DFT results

We ran PBEsol on substitutional Ni on Sc sites at the Σ5 (210)[001] STGB in L1₂ Al$_3$Sc (boundary loaded with 0.89 solute atoms per nm²) (remark: not checked against measurements) and found that its most-stable-site segregation energy, bulk Al$_3$Sc same-site reference, negative when bound is -1.13 eV.